Computed values

According to r²SCAN, the 119Sn Mössbauer spectrum of Ti3Sn2O10 (space group Cmm2) has a site-averaged isomer shift δIS (CaSnO3 or SnO2 reference) of 0.06 mm/s.